We ran LAK on r²SCAN geometries on the 4H polytype of SiC (P6₃mc) with lead substituted for 6.25% of its silicon atoms (3.0×10²¹ dopants per cm³) (neutral dopants periodically arranged on hexagonal sites (4 C neighbors, symmetry 3m), undoped lattice constants from r2SCAN, SOC omitted) (remark: not checked against measurements; another form is close in energy, and other methods may prefer it) and found that its host-band free-carrier count per dopant is 0.00.